First-principles data

* iron monoaluminide(001) (space group Imma), 4.1 Å slab: HSE06 (remark: doubtful: the cells may be in different spin or electronic states, so their differences needn't come from the stated change) density of states within about 0.2 eV of the Fermi level 0.180 states/eV per atom, spin polarisation near the Fermi level 17.59 %, largest spin moment on one atom 3.017 μB
* SnSi$_7$GeC (space group Cm): r2SCAN density of states within about 0.4 eV of the Fermi level 0.084 states/eV per atom, shear modulus (Hill average) 63.91 GPa, Young's modulus (Hill average) 156.7 GPa, energy of mixing from SnSi8C and SnGe8C in the Cm structure -9.322 meV/atom, Poisson's ratio (Hill average) 0.226, Vickers hardness (empirical estimate) 9.650 GPa
* NiAgRb$_2$F$_6$(110) (space group Fm-3m), 5.9 Å slab: r2SCAN electron affinity 5.34 eV
* Ag$_5$Pt$_2$ (space group C2/m): PBEsol density of states within about 0.2 eV of the Fermi level 0.331 states/eV per atom